DFT results

DFT (PBE) run on ZrHfPbSrO6 (space group R3m) (remark: doubtful: the cell and its end members may not have kept one structure) finished: energy of mixing from Pb2HfZrO6 and Sr2HfZrO6 in the R3m structure = 2.943 meV/atom